DFT results

r2SCAN+rVV10 run on orthorhombic SrCaMgAsP (space group Cmc21, no. 36) finished: per-atom electron population of the occupied As(4s) states = 1.8, barycentre of the filled part of the As 4s band referenced to the valence band edge Ev = -9.82 eV, per-atom electron population of the occupied As(4p) states = 5.0, barycentre of the filled part of the As 4p band referenced to the valence band edge Ev = -1.61 eV, per-atom electron population of the occupied P(3p) states = 5.0, barycentre of the filled part of the P 3p band referenced to the valence band edge Ev = -1.72 eV
r2SCAN run on cubic Ba2BiGaO6 (space group Fm-3m, no. 225) finished: per-atom electron population of the occupied Ba(5p) states = 5.9, DOS-weighted average of E − EF over occupied Ba 5p states = -10.16 eV, per-atom electron population of the occupied Bi(6s) states = 1.0, DOS-weighted average of E − EF over occupied Bi 6s states = -8.93 eV, per-atom electron population of the occupied Bi(6p) states = 1.2, DOS-weighted average of E − EF over occupied Bi 6p states = -4.10 eV
r2SCAN run on orthorhombic La5YAu6 (space group Immm, no. 71) finished: per-atom electron population of the occupied Au(5d) states = 9.6, DOS-weighted average of E − EF over occupied Au 5d states = -4.88 eV
r2SCAN run on orthorhombic Ti6ZnC4 (space group Cmcm, no. 63) finished: per-atom electron population of the occupied Ti(3d) states = 2.8, DOS-weighted average of E − EF over occupied Ti 3d states = -2.39 eV, per-atom electron population of the occupied Zn(3d) states = 9.9, DOS-weighted average of E − EF over occupied Zn 3d states = -7.28 eV, per-atom electron population of the occupied C(2p) states = 3.4, DOS-weighted average of E − EF over occupied C 2p states = -3.16 eV
r2SCAN+U run on triclinic Rb2Cu3FeF12 (space group P1, no. 1) finished: per-atom electron population of the occupied F(2p) states = 5.7, barycentre of the filled part of the F 2p band referenced to the valence band edge Ev = -3.21 eV
r2SCAN run on tetragonal SrMg4Si2 (space group P42/mnm, no. 136) finished: per-atom electron population of the occupied Si(3p) states = 4.3, DOS-weighted average of E − EF over occupied Si 3p states = -2.36 eV
r2SCAN run on hexagonal YScPd4Ga2 (space group P-6m2, no. 187) finished: per-atom electron population of the occupied Ga(4s) states = 1.2, DOS-weighted average of E − EF over occupied Ga 4s states = -6.76 eV, per-atom electron population of the occupied Ga(4p) states = 2.3, DOS-weighted average of E − EF over occupied Ga 4p states = -3.05 eV
r2SCAN run on La2Pd4CuAs3 (space group P-4m2) finished: per-atom electron population of the occupied Cu(3d) states = 9.8, DOS-weighted average of E − EF over occupied Cu 3d states = -2.63 eV, per-atom electron population of the occupied As(4s) states = 1.6, DOS-weighted average of E − EF over occupied As 4s states = -11.70 eV, per-atom electron population of the occupied As(4p) states = 3.7, DOS-weighted average of E − EF over occupied As 4p states = -3.76 eV